Crystal; Space group; Case; Method; Remark; Near-Fermi-level density of states (DOS, window half-width ≈ 0.4 eV) [states/eV per atom]
Ta8VN9; R3m; widely separated impurity pair; TPSS; -; 0.065
V2GaC MAX phase; -; Zr incorporated on the Ga sublattice, 1/8 substitution; r²SCAN; -; 0.577
CoAgSb2; P-3m1; -; HSE12; doubtful: the run may have ended in a false, metastable or unconverged electronic or spin state; 0.311
La4Pt3Cu; Pmm2; neutral missing Pt atom (site 1 of 3), periodic cell with 32 atoms; r²SCAN; -; 0.802